Computed values

With r2SCAN with the RPA's correction, we obtain for a neutral O vacancy defect in La$_{3}$Al$_{2}$O$_{7}$ in I4/mmm a RPA-corrected oxygen vacancy formation energy of 6.11 eV. With r2SCAN with the RPA's correction, we obtain for a neutral O vacancy defect in trirutile Al$_{2}$TeO$_{6}$ a RPA-corrected oxygen vacancy formation energy of 3.60 eV. With r2SCAN with the RPA's correction, we obtain for a neutral O vacancy in CaSnO3 in R-3 a RPA-corrected oxygen vacancy formation energy of 5.04 eV.